Simulation summary

Li3FeSiO5 (P1) by r2SCAN+U → average volume per atom 8 A^3/atom
Pb4SiO4Br4 (P21/c) by r2SCAN+rVV10 → crystal density 6.80 g/cm³, energy relative to competing phases -9 meV atom⁻¹, cohesive energy (E_coh) 4.30 eV/atom
anatase HfO2 (I41/amd) by DFT (PBE) → magnetic moment per atom 0.0 μ_B/atom
cubic Gd₃BSb (Pm3̄m) by r2SCAN meta-GGA → shear modulus μ 43 GPa, tensile modulus 105 GPa